First-principles data

Q: What does r2SCAN+rVV10 give for one HF molecule in a-GeSe2 (static geometry at the minimum-energy site of one simulation cell, centre 3.03 Å from the closest atom of the guest-free glass, closest contact H···Se = 2.18 Å) (remark: a learned potential made the glass)?
A: The harmonic vibrational frequency of the guest's highest mode with the glass atoms frozen is 3170 cm^-1, the harmonic vibrational frequency of the guest's 2nd highest mode with the glass atoms frozen is 730 cm^-1, the 3rd highest harmonic frequency of the guest (host atoms fixed) is 620 cm^-1, the harmonic wavenumber ν̃ of the 4th highest guest mode in a rigid glass matrix is 160 cm^-1, the harmonic wavenumber ν̃ of the 5th highest guest mode in a rigid glass matrix is 100 cm^-1 and the harmonic wavenumber ν̃ of the 6th highest guest mode in a rigid glass matrix is 80 cm^-1.